Simulation summary

| Formula | Symmetry | System | Functional | Remark | Specific surface energy [J/m^2] | measured |
|---|---|---|---|---|---|---|
| InLi2O4Sc | I-4m2, #119 | (100) surface, film thickness 6.4 Å | DFT (PBE) | doubtful: it includes the strain energy of another functional's geometry | 0.69 | - |
| half-Heusler BiNiY | F-43m, #216 | (110) surface, film thickness 6.8 Å | DFT (PBEsol) | - | 1.29 | - |
| B2 nickel monoaluminide | Pm-3m, #221 | (110) surface, film thickness 10.2 Å | optB86b-vdW | doubtful: it includes the strain energy of another functional's geometry | 1.87 | - |
| C14 Os2Zr | - | (10-10) surface, film thickness 13.4 Å | MACE-MPA-0 (machine-learned potential) | - | 2.43 | - |
| OPaS | F-43m, #216 | (110) surface, film thickness 10.5 Å | optB86b-vdW | doubtful: it includes the strain energy of another functional's geometry | -0.52 | - |
| Co2Ge (dicobalt germanide) | Pnma, #62 | (010) surface, film thickness 5.7 Å | PET-OMat-S (machine-learned potential) | - | 1.76 | - |
| S2Sc2Se | I-4m2, #119 | (100) surface, film thickness 3.8 Å | r2SCAN+D3(BJ) | doubtful: it includes the strain energy of another functional's geometry | 0.66 | - |
| LiCoPO4 (lithium cobalt phosphate) | I-4, #82 | (100) surface, film thickness 11.9 Å | PET-OMat-S (machine-learned potential) | - | 0.62 | - |
| CrTaO4 (chromium tantalate) | Cmmm, #65 | (010) surface, film thickness 9.8 Å | PET-OMat-S (machine-learned potential) | - | 0.62 | - |
| In2AlPAs2 | P3m1 | (11-20) surface, 8.4 Å film | revPBE | doubtful: it includes the strain energy of another functional's geometry | 0.44 | - |
| CsI (cesium iodide) | Fm-3m, #225 | (001) surface, film thickness 15.3 Å | DFT (PBEsol) | - | 0.08 | - |
| 3C-gallium(III) phosphide | - | (110) surface, film thickness 11.7 Å | DFT (PBEsol) | doubtful: it includes the strain energy of another functional's geometry | 0.87 | surface energy = 1.5 J/m² (single crystal, (110) face, indentation bend fracture) |